Simulation summary

We ran r²SCAN on TiPtNiZn (I-4m2) (uniaxially strained by -2.25% along [100]) and found that its calculated Eg is 0.0 eV.